{"compound": "SrAg₇Zn₅", "space_group": "C2, monoclinic", "system": "substitutional Ga impurity at the Zn site (GaZn) (next to 6 Ag and 4 Zn), 1 in 10", "method": "DFT-PBEsol", "average DOS within approximately ±0.4 eV of the Fermi level [states/eV per atom]": 0.334}
{"compound": "Sc₂AgGa₂", "space_group": "C2/m, monoclinic", "system": "substitutional Zr impurity at the Sc site (ZrSc) (next to 4 Ag and 6 Ga), 1 in 12", "method": "DFT-PBEsol", "average DOS within approximately ±0.4 eV of the Fermi level [states/eV per atom]": 0.674}
{"compound": "Sc₈As₃Se₄", "space_group": "C2/m, monoclinic", "system": "substitutional S impurity at the Se site (SSe) (site 1 of 3), 12.5% S", "method": "DFT-r2SCAN", "average DOS within approximately ±0.4 eV of the Fermi level [states/eV per atom]": 0.463}
{"compound": "Cu₂HgSnS₂Te₂", "space_group": "Fmm2, orthorhombic", "system": "substitutional In impurity at the Hg site (InHg), 1 in 4", "method": "DFT-PBEsol", "average DOS within approximately ±0.4 eV of the Fermi level [states/eV per atom]": 0.190}
{"compound": "PtPdAgGa", "space_group": "P4mm, tetragonal", "method": "DFT-HSE06", "average DOS within approximately ±0.4 eV of the Fermi level [states/eV per atom]": 0.220, "GH [GPa]": 52.18, "aggregate Young's modulus Y (VRH) [GPa]": 140.2, "elastic stiffness coefficient c11 [GPa]": 227.9, "elastic stiffness coefficient c12 [GPa]": 103.1, "elastic stiffness coefficient c13 [GPa]": 123.8}
{"compound": "TaNbMoP₃", "space_group": "Amm2, orthorhombic", "system": "substitutional Zr impurity at the Nb site (ZrNb), 1 in 5", "method": "DFT-HSE06", "average DOS within approximately ±0.4 eV of the Fermi level [states/eV per atom]": 0.206}
{"compound": "ScHf₃Al₈", "space_group": "Cm, monoclinic", "method": "TASK", "average DOS within approximately ±0.4 eV of the Fermi level [states/eV per atom]": 0.296}
{"compound": "NbB₃", "space_group": "C2/c, monoclinic", "method": "DFT (LDA)", "average DOS within approximately ±0.4 eV of the Fermi level [states/eV per atom]": 0.247}